DFT results

Al at the (10-12)[1-210] symmetric tilt grain boundary in hcp Ru, most stable site, one solute atom per 0.69 nm² by r2SCAN -> shortest Al–Ru interatomic distance involving the solute 2.54 Å, Bader charge on the Al solute atom 2.12 e, atomic volume of the Al solute (Voronoi) 13.0 Å^3
amorphous In-Zn-O with In:Zn = 1:1, In atom (neighbours O at 2.05, 2.09, 2.14, 2.18 and 2.32 Å; nearest metal Zn at 2.99 Å; 2.54 Å from the defect) at an O vacancy (charge +2; the missing O was bonded to 3 In and 1 Zn; nearest metals Zn at 2.1 Å, In at 2.2 Å, In at 2.5 Å, In at 2.7 Å and Zn at 3.4 Å) by r2SCAN ΔSCF (remark: not checked against measurements; a learned potential made the glass; without the cell's charged background, about 0.2 eV higher per unit of positive charge) -> In 3d core-level binding energy shift relative to the In average in the defect-free film 0.34 eV
an adlayer of atomic O on Al/Co-terminated CoAl(110), 0.91 nm² cell by RPBE//rev-vdW-DF2 (remark: not checked against measurements; may include the slab's own magnetism) -> average formation energy per adsorbate at a coverage of 11.0 nm⁻², relative to gas-phase O₂ -2.77 eV
clean TiN(100) surface, reaction Ru(EtCp)(dmpd) → C14H19Ru* + H* (by C-H scission, with the H going to the surface's N; Ru(EtCp)(dmpd) = (2,4-dimethylpentadienyl)(ethylcyclopentadienyl)ruthenium), slab cell with a surface area of 1.16 nm² by r2SCAN+rVV10 -> partial charge of the reacting Ti atom at the transition state from Bader analysis 1.88 e, partial charge of the reacting N atom at the transition state from Bader analysis -1.73 e, partial charge of the reacting C atom at the transition state from Bader analysis -0.44 e, partial charge of the reacting H atom at the transition state from Bader analysis 0.35 e
adsorbed layer of ethylbenzene (PhEt) molecules on the (110) face of Mo, 1.12 nm² cell, PhEt: ethylbenzene by rev-vdW-DF2 -> electron work function at a surface coverage of 0.9 nm⁻² 4.02 eV, mean Bader charge per adsorbate at 0.9 per nm² -0.95 e, electron work function at a surface coverage of 1.8 nm⁻² 3.66 eV, mean Bader charge per adsorbate at 1.8 per nm² -1.06 e, electron work function at a surface coverage of 2.7 nm⁻² 3.27 eV, mean Bader charge per adsorbate at 2.7 per nm² -1.16 e
methyl-functionalized amorphous SiO₂ (model of SiOCH) with 2.8 Si-CH₃/nm² and 1.4 OH/nm², reaction O-H* + Ru(chd)(CO)3 → O-Ru(CO)3(chd·H)* (Ru(chd)(CO)3 = tricarbonyl(1,3-cyclohexadiene)ruthenium) at a full inhibitor layer of (dimethylamino)trimethylsilane (bound by SiMe3(NMe2) + H* → SiC3H9* + C2H7N; 0.7 per nm²), surface cell area 1.45 nm², p = 10 Pa by transition-state theory on HSE06-D3(BJ)//r2SCAN+rVV10 (remark: not checked against measurements; from a constrained structure, not a true saddle; one patch of a glass that a learned potential made; the final products' energy is unknown; the slab may have a lower form; with estimated vibrations) -> log10 of the site-normalised net rate (s⁻¹) at 150 °C, parallel reactions not considered -44.5, log10 of the site-normalised net rate (s⁻¹) at 250 °C, parallel reactions not considered -36.5, log10 of the site-normalised net rate (s⁻¹) at 350 °C, parallel reactions not considered -31.0
GaAs (gallium arsenide), point defect V_Ga, total magnetization (μB): 2 for q = -1, 1 for q = -2 by HSE06 (remark: such values missed their lab check) -> effective phonon frequency ħΩ for charge state -1 in the -1/-2 configuration coordinate diagram 10 meV, reorganization energy in charge state -2, from the optimized geometry of charge state -1 0.18 eV, S (q = -2, from the q = -1 geometry) 13, effective phonon frequency ħΩ for charge state -2 in the -1/-2 configuration coordinate diagram 13 meV, full width at half maximum of the emission band at 0 K for electron capture at charge -1 0.12 eV
scandium–thallium neutral-atom pair in isolation, most stable electronic state found, plus sign indicates excess positive charge on the Tl side by scalar-relativistic r2SCAN -> net electric dipole at a pair distance of 0.7 Å -3.00 D, net electric dipole at a pair distance of 0.8 Å -2.39 D, net electric dipole at a pair distance of 0.9 Å -2.26 D, net electric dipole at a pair distance of 1 Å -4.09 D, net electric dipole at a pair distance of 1.1 Å -5.01 D, net electric dipole at a pair distance of 1.2 Å -1.79 D
gas-phase ion-pair formation e⁻ + VMe4 → VMe3⁺ (rearranged) + CH3⁻ + e⁻ by ωB97M-V//ωB97X-D3(BJ) (remark: not checked against measurements; unsure, as CCSD(T) disagrees) -> 0 K thermochemical threshold energy 8.60 eV
an isolated pair of neutral Sc and Sb atoms, lowest electronic state found, relative to the separate atoms by scalar-relativistic Hartree-Fock (remark: not checked against measurements) -> pair interaction energy at an interatomic distance of 0.25 Å 10976.1 eV, pair interaction energy at an interatomic distance of 0.3 Å 7141.5 eV, pair interaction energy at an interatomic distance of 0.35 Å 4817.1 eV, pair interaction energy at an interatomic distance of 0.4 Å 3384.4 eV, pair interaction energy at an interatomic distance of 0.45 Å 2460.5 eV, pair interaction energy at an interatomic distance of 0.5 Å 1841.7 eV
monoclinic ZrO₂, space group P21/c, doped with zinc (3.12% of cation sites) and containing 1.56% compensating oxygen vacancies, zero external stress, random alloy modelled by one Zr₃₁ZnO₆₃ SQS by HSE06 (remark: not checked against measurements) -> one third of the trace of the optical dielectric tensor 4.47
MnCl₂ (10-14) surface, reaction Mn(PMe3)* + PMe3(g) → Mn(PMe3)2* at a top Mn atom (originally bonded to 5 Cl), A = 1.58 nm² per surface cell by rev-vdW-DF2//r2SCAN+rVV10 (remark: not checked against measurements; a state may be metastable) -> reaction energy of ligand uptake -0.62 eV
2×1-reconstructed clean Si(001) surface at +1.5% biaxial in-plane strain, reaction Ga (adatom) + Si (top layer) → Ga (top layer) + Si (adatom) (an adatom's exchange into the top layer), lateral cell area of 2.44 nm² by r2SCAN+rVV10 (remark: not checked against measurements; a bare dimer is flat rather than buckled in some state; on this stretched face a flat dimer may be lower) -> reaction energy ΔE 0.42 eV, ΔEr (product at best site found) -0.01 eV
CH3CH(CH3)N adsorbed on Si-terminated NiSi2(111) by rev-vdW-DF2 -> net adsorbate charge (Bader partitioning of the electron density) -1.25 e, work function change upon adsorption at one adsorbate per 1.15 nm² -0.47 eV, upper end of the adsorbate's harmonic vibrational spectrum 3011 cm⁻¹
germanium-doped Hf₀.₅Zr₀.₅O₂, monoclinic P21/c polymorph, 6.25% cation-site doping, coherent with the (111) plane of the polar phase at +2% biaxial strain, in its own most stable orientation, one SQS supercell (Hf₁₅Zr₁₅Ge₂O₆₄) by r2SCAN+rVV10 -> effective CN of O 3.3, mean bond distance of O to its bonded neighbours 2.110 Å
Si (silicon), Hᵢ-Cᵢ complex, charge -1, C1 symmetry, local vibrational mode: the 3rd highest of 6, a bend or wag of H across its bond to C by RPBE at r2SCAN's lattice -> harmonic vibrational frequency (64-site supercell, single k-point) 906 cm⁻¹